Calculated properties

Crystal	Space group	Method	Result
Sm2Ta2O7Cl2	C2/m, monoclinic	r2SCAN	number of 5d electrons per samarium atom in filled states 1.2; centroid of the occupied Sm 5d PDOS (E_VBM = 0) -2.35 eV; number of 5d electrons per tantalum atom in filled states 2.3; centroid of the occupied Ta 5d PDOS (E_VBM = 0) -3.69 eV; number of 2p electrons per oxygen atom in filled states 4.9; centroid of the occupied O 2p PDOS (E_VBM = 0) -2.18 eV
MgRuAs	Pnma	r2SCAN	number of 4d electrons per ruthenium atom in filled states 7.6; ruthenium 4d band centre (filled states only, Fermi level at zero) -2.50 eV; number of 4s electrons per arsenic atom in filled states 1.6; arsenic 4s band centre (filled states only, Fermi level at zero) -12.36 eV; number of 4p electrons per arsenic atom in filled states 3.9; arsenic 4p band centre (filled states only, Fermi level at zero) -4.76 eV
Zn2GaAl4	R-3m, rhombohedral	r2SCAN	number of 3p electrons per aluminum atom in filled states 2.3; aluminum 3p band centre (filled states only, Fermi level at zero) -4.62 eV
MnZr2Se4	C2/m, monoclinic	r2SCAN	number of 3d electrons per manganese atom in filled states 5.4; manganese 3d band centre (filled states only, Fermi level at zero) -3.72 eV; number of 4d electrons per zirconium atom in filled states 2.9; number of 4p electrons per selenium atom in filled states 4.6; selenium 4p band centre (filled states only, Fermi level at zero) -4.16 eV
KTi2V3O12	R-3c, rhombohedral	r2SCAN	number of 2p electrons per oxygen atom in filled states 4.8; centroid of the occupied O 2p PDOS (E_VBM = 0) -2.33 eV
TaCo3Ga2	P-3m1, trigonal	r2SCAN	number of 4p electrons per gallium atom in filled states 2.5; gallium 4p band centre (filled states only, Fermi level at zero) -4.04 eV
YTaN2	R-3m, rhombohedral	r2SCAN	number of 4d electrons per yttrium atom in filled states 1.7; yttrium 4d band centre (filled states only, Fermi level at zero) -4.29 eV; number of 5d electrons per tantalum atom in filled states 3.1; tantalum 5d band centre (filled states only, Fermi level at zero) -4.39 eV; number of 2p electrons per nitrogen atom in filled states 4.1; nitrogen 2p band centre (filled states only, Fermi level at zero) -5.41 eV
La2NiAu3Sn4	P-4m2, tetragonal	r2SCAN	number of 5d electrons per gold atom in filled states 9.6; gold 5d band centre (filled states only, Fermi level at zero) -5.37 eV; number of 5s electrons per tin atom in filled states 1.5; tin 5s band centre (filled states only, Fermi level at zero) -7.68 eV; number of 5p electrons per tin atom in filled states 2.9; tin 5p band centre (filled states only, Fermi level at zero) -3.26 eV
C14H8Cl2O2	P2/c	r2SCAN+rVV10	number of 2p electrons per carbon atom in filled states 2.7; centroid of the occupied C 2p PDOS (E_VBM = 0) -4.98 eV; number of 1s electrons per hydrogen atom in filled states 0.7; centroid of the occupied H 1s PDOS (E_VBM = 0) -5.85 eV; number of 2p electrons per oxygen atom in filled states 4.6; centroid of the occupied O 2p PDOS (E_VBM = 0) -3.68 eV
Ti2RhIr	Cmcm, orthorhombic	r2SCAN	number of 3d electrons per titanium atom in filled states 2.8; titanium 3d band centre (filled states only, Fermi level at zero) -2.87 eV; number of 4d electrons per rhodium atom in filled states 8.3; rhodium 4d band centre (filled states only, Fermi level at zero) -3.49 eV; number of 5d electrons per iridium atom in filled states 8.0; iridium 5d band centre (filled states only, Fermi level at zero) -3.74 eV
KReF5	C2/c, monoclinic	r2SCAN	number of 3p electrons per potassium atom in filled states 6.0; centroid of the occupied K 3p PDOS (E_VBM = 0) -12.46 eV; number of 5d electrons per rhenium atom in filled states 4.3; centroid of the occupied Re 5d PDOS (E_VBM = 0) -3.77 eV; number of 2p electrons per fluorine atom in filled states 5.6; centroid of the occupied F 2p PDOS (E_VBM = 0) -5.36 eV
NaZnSbS3	P21/m	r2SCAN+rVV10	number of 3d electrons per zinc atom in filled states 10; centroid of the occupied Zn 3d PDOS (E_VBM = 0) -6.22 eV; number of 5s electrons per antimony atom in filled states 1.9; centroid of the occupied Sb 5s PDOS (E_VBM = 0) -7.91 eV; number of 5p electrons per antimony atom in filled states 2.4; number of 3p electrons per sulfur atom in filled states 4.9
LiTlZn2Br6	C2/c	r2SCAN+rVV10	number of 6s electrons per thallium atom in filled states 2.0; centroid of the occupied Tl 6s PDOS (E_VBM = 0) -3.40 eV; number of 6p electrons per thallium atom in filled states 0.9; number of 3d electrons per zinc atom in filled states 10; centroid of the occupied Zn 3d PDOS (E_VBM = 0) -6.22 eV; number of 4p electrons per bromine atom in filled states 5.6
Mg6Ir2Au	P-3m1	r2SCAN	number of 5d electrons per iridium atom in filled states 8.8; iridium 5d band centre (filled states only, Fermi level at zero) -2.29 eV; number of 5d electrons per gold atom in filled states 9.8; gold 5d band centre (filled states only, Fermi level at zero) -5.52 eV
Sr2Ag6GaAl	C2/m, monoclinic	r2SCAN	number of 4d electrons per silver atom in filled states 9.8; silver 4d band centre (filled states only, Fermi level at zero) -5.12 eV; number of 4s electrons per gallium atom in filled states 1.5; gallium 4s band centre (filled states only, Fermi level at zero) -6.55 eV; number of 4p electrons per gallium atom in filled states 3.1; gallium 4p band centre (filled states only, Fermi level at zero) -2.21 eV
Zr6Zn23	Fm-3m, cubic	r2SCAN	number of 4d electrons per zirconium atom in filled states 3.6; zirconium 4d band centre (filled states only, Fermi level at zero) -1.76 eV; number of 3d electrons per zinc atom in filled states 10; zinc 3d band centre (filled states only, Fermi level at zero) -7.85 eV